DFT results

[vdW-DF] WTi3Se5TeS2 (P3m1, No. 156), sheared by +1.5% between the [1-100] and [0001] axes (remark: doubtful: it includes the strain energy of another functional's geometry): energy relative to the unstrained cell = 0.156 meV/atom
[AM05] Ga2AlPAs2 (P3m1, No. 156), (11-20) plane strained biaxially by -1.5%: hole mass (harmonic mean over directions) = 0.161 m_e
[PET-OMAD-S (machine-learned potential)] ordered ZnS0.5Se0.5 (P-4m2, No. 115): volume = 21 Å³/atom
[WC] SrHfO3 (Imma, No. 74), (001) plane strained biaxially by +1.5% (remark: doubtful): hole mass (harmonic mean over directions) = 2.117 m_e
[SCAN] PtMg2 (Fm-3m, No. 225): density of states within about 0.2 eV of the Fermi level = 0.277 states/eV per atom
[MACE-MPA-0 (machine-learned potential)] L12 PdCo3: formation energy = 0.1 eV/atom
[PET-MAD-S 1.6 (machine-learned potential)] PbSiGe2 (Pmm2, No. 25), [100] axis strained uniaxially by +1.6%: volume = 27 Å³/atom
[SevenNet-l3i5 (machine-learned potential)] BaPbTi2O6 (Amm2, No. 38) (remark: doubtful: it relaxed to a cell whose proportions differ from the given one's by over 8%): formation energy = -2.7 eV/atom